First-principles data

IrF₃(ads) on IrSi(011) (b < a < c setting) with outermost Si layer was studied in RPBE//rev-vdW-DF2 (remark: the same calculation in rev-vdW-DF2 missed its lab check on binding energies; some starts fell apart, so it may be short-lived), where its harmonic Gibbs free energy of adsorption at 10 Pa and 200 °C equals -2.67 eV, its harmonic Gibbs free energy of adsorption at 10 Pa and 300 °C equals -2.37 eV and its harmonic Gibbs free energy of adsorption at 10 Pa and 400 °C equals -2.09 eV.
Within r2SCAN+rVV10//rev-vdW-DF2, SiHN(CH₃)₂* → N(CH₃)₂* + SiH* on Ni/Si-terminated NiSi(111) (remark: the same calculation in rev-vdW-DF2 missed its lab check) is found to have an E_TS − E_IS, with the adsorbed reactant as initial state of 0.19 eV.
Within PBEsol on HSE06 geometries, V_{O}–B_{Si} in α-quartz silica (charge 0, spin 1/2, about C1 symmetry, nucleus: Si with 3 O at 1.62 to 1.63 Å, with the most spin) is found to have a spin density integrated over the atom's Voronoi cell of 0.677 electrons.
SiCl₂I adsorbed on Si-terminated t-MoSi₂(112) was studied in rev-vdW-DF2 (remark: some starts fell apart, so it may be short-lived), where its net QTAIM charge on the adsorbate equals -0.29 e, its ΔΦ upon adsorption (1 adsorbate per 1.24 nm²) equals 0.39 eV and its highest harmonic vibrational frequency of the adsorbate equals 528 cm^-1.
H interstitial in an amorphous Ga-Zn mixed oxide (Ga:Zn = 1:1 by moles of metal) (162-atom sample no. 8) was studied in HSE06 + transition-state theory with r2SCAN prefactors (remark: a learned potential made the glass; the activation energy is too high, to judge by measurements), where its log10 defect diffusivity (cm²/s), 100 °C, E_F at conduction band minimum, trapping at q = -1 equals -16.1, its log10 defect diffusivity (cm²/s), 200 °C, E_F at conduction band minimum, trapping at q = -1 equals -13.0, its log10 defect diffusivity (cm²/s), 300 °C, E_F at conduction band minimum, trapping at q = -1 equals -11.0 and its log10 defect diffusivity (cm²/s), 400 °C, E_F at conduction band minimum, trapping at q = -1 equals -9.7.
Within r2SCAN with semicore states, an O atom (bonded to 3 Ga at 1.85 to 1.89 Å) in amorphous InGaZnO₄ quenched at 3 K/ps (defect-free, quenched sample 5) (remark: such values missed their lab check; a learned potential made the glass) is found to have a ¹⁷O quadrupolar coupling constant C_Q of 5.47 MHz.
In-doped wurtzite AlN with In on 33.3% of cation sites (stress-free, one quasi-random Al32In16N48 cell) was studied in DFT-PBEsol (remark: the same calculation in r2SCAN+rVV10 missed its lab check), where its ε_xx^∞ (x ⊥ c) equals 5.48 and its ε_∞,∥ equals 5.75.
W(110) with adsorbed cyclo-CCHCHCCHCH was studied in optB88-vdW//rev-vdW-DF2 (remark: the same calculation in rev-vdW-DF2 missed its lab check), where its E_f (vs. CH₄(g), H₂(g)) equals 5.35 eV.
Within rev-vdW-DF2, CH₃C(CH₂)NH₂ adsorbed on the Rh(111) surface (remark: this method missed its lab check on binding energies) is found to have a harmonic Gibbs free energy of adsorption at 10 Pa and 200 °C of -0.48 eV, a harmonic Gibbs free energy of adsorption at 10 Pa and 300 °C of -0.20 eV and a harmonic Gibbs free energy of adsorption at 10 Pa and 400 °C of 0.08 eV.
the dissociation of an isolated TiCl₂(NH₂) molecule into TiCl(NH₂) and Cl⁻ upon capture of a free electron was studied in PBE0-D3(BJ)//ωB97X-D3(BJ) (remark: not checked against measurements), where its thermochemical onset at 0 K equals 1.28 eV.
Fe on Al's site in wurtzite AlN (space group P63mc) (charge +1, 4 unpaired electrons, no free-carrier scattering, 1e20 defects/cm³, averaged over directions) was studied in HSE06 (partly with r2SCAN force constants) + T-matrix and Boltzmann transport (remark: the same calculation in r2SCAN missed its lab check on dopants that give free carriers; the defect's scattering is probably a little low; leaves out scattering by the defect's spin or reorientation), where its reduction in lattice thermal conductivity at room temperature equals 53 % and its defect-induced thermal resistivity at room temperature equals 3.3 m K/kW.
Within DFT-r2SCAN, N on O's site in amorphous In-Ga-Zn oxide (In:Ga:Zn = 1:2:1) (at an O site originally bonded to Ga at 1.95 Å, Ga at 1.98 Å, Zn at 2.03 Å, In at 2.16 Å, Fermi level at the conduction band minimum, against ½N2 and ½O2) (remark: a learned potential made the glass; not checked against measurements, and a related check on crystals missed; one site in one model) is found to have an E_form, charge state +1 of 5.14 eV and an E_form, charge state -1 of 3.67 eV.
Within r2SCAN on r2SCAN+rVV10 geometries, one NO molecule in hydrogenated amorphous SiCN with 21 atomic percent hydrogen (simulated as Si₄₆N₃₂C₂₆H₂₈) (at one cell's bottleneck, in a ring of 9 Si, 4 C and 5 N atoms, centred 1.43 Å from the nearest atom of the undisturbed glass, closest contact N to H 1.84 Å) (remark: not checked against measurements; the glass is a bond-switching model; the search can miss sites where the gas takes an electron or reacts; for the intact gas, which may also react with the glass) is found to have an E_TS − E_gas for permeation (TS: highest point of the easiest path through the glass, gas: free-gas reference state) of 2.08 eV and a diffusion energy barrier ΔE_diff (top of the easiest pathway through the glass, with the lowest-energy site as zero) of 1.93 eV.
Within LAK on r2SCAN geometries, an O atom (bonded to 2 In and 2 Zn; 3.27 Å from the defect) at interstitial H (charge -1; as H on metal; nearest metals In at 1.7 Å, In at 2.2 Å, Zn at 2.3 Å, Zn at 3.4 Å and In at 3.5 Å) in amorphous indium gallium zinc oxide with an atomic ratio of In:Ga:Zn = 10:1:1 (remark: such values missed their lab check; a learned potential made the glass; usually not the lowest form at this charge; includes a lasting rearrangement of the glass) is found to have a ¹⁷O quadrupolar coupling constant C_Q of -1.50 MHz.
The reaction O-H* + Hf(MeCp)2Me(OMe) → O-Hf(MeCp)2(OMe)* + CH4 (Hf(MeCp)2Me(OMe) = methoxo(methyl)bis(methylcyclopentadienyl)hafnium) on amorphous Ta₂O₅ surface with an OH density of 4.7 nm⁻² (1.27 nm² cell) was studied in optB88-vdW//r2SCAN+rVV10 (remark: not checked against measurements; one patch of a glass that a learned potential made; the slab has a lower form), where its ΔE_rxn (separated reactants → adsorbed products) equals -3.42 eV, its overall energy change of reaction from isolated reactants to isolated products equals -3.15 eV and its energy of desorption of the volatile product equals 0.27 eV.
A Cl atom (in Cl2P; bonded to P; accepting an H bond from O; one of 2 alike) of reacted PCl3 (split into Cl2P (on O) and HCl (with H from the slab, with no bond to the surface)) on hydroxyl-covered (0001) face of alpha-Al₂O₃ bearing 15.3 bridged OH groups per square nanometre (coverage 0.73 per nm²) was studied in HSE06 ΔSCF on r2SCAN+rVV10 geometries (remark: its lab check passed, but had no case like this; other products may be lower), where its Cl 2p3/2 BE (vs. E_vac of the adsorbate-free surface, one-point calibration to experiment) equals 203.56 eV.